We ran r2SCAN meta-GGA on YNi4B2 (P42/mnm) and found that its theoretical energy band gap is 0.00 eV.